Calculated properties

| crystal | case | functional | remark | result |
|---|---|---|---|---|
| interstitial H near the interface of Si4O5N2 on Si(001) | 1.3 Å into the Si from interface 1, bonded to 1 N at charge +1, bonded to 1 Si at charge -1 | HSE06 | one site in one model; its depth differs with its charge | net spin polarization N↑ − N↓ in charge state +1 0.00 μ_B; closest-neighbor bond length of the H atom, to N, charge state +1 1.034 angstrom; partial charge of the hydrogen atom from intrinsic atomic orbitals, charge state +1 0.33 e |
| an O vacancy with added F near the interface of Al2O3 on Ge(001) | 0.4 Å into the amorphous Al2O3 from interface 1, the upper (001) face of Ge against Al2O3 | HSE06 | one site in one model | net spin polarization N↑ − N↓ in charge state -2 1 μ_B; closest-neighbor bond length of the F atom, to Al, charge state -2 1.693 angstrom; partial charge of the fluorine atom from intrinsic atomic orbitals, charge state -2 -0.59 e; Hirshfeld spin population of the most spin-polarized atom, Ge, charge state -2 0.28 μ_B |
| Si dangling bond (backed by three C) with Sb in place of the Si near the interface of nitrided SiO2 on the polar faces of 4H-SiC | 0.7 Å into 4H-SiC from interface 1, Si face (0001) of 4H-SiC against nitrided SiO₂ | HSE06 | one site in one model | net spin polarization N↑ − N↓ in charge state +1 1 μ_B; closest-neighbor bond length of the Sb atom, to C, charge state +1 2.104 angstrom; partial charge of the antimony atom from intrinsic atomic orbitals, charge state +1 1.16 e; Hirshfeld spin population of the most spin-polarized atom, Sb, charge state +1 0.47 μ_B |
| O_i near the a-ZrO₂/a-Al₂O₃ interface | in a-ZrO₂, 4.4 Å from interface 2, nearest neighbours 2 O + 1 Zr (q = +2) and 3 Zr (q = -2) | HSE06 | one site in one model | net spin polarization N↑ − N↓ in charge state +2 0.00 μ_B; closest-neighbor bond length of the O atom, to another O, charge state +2 1.407 angstrom; partial charge of the oxygen atom from intrinsic atomic orbitals, charge state +2 0.00 e |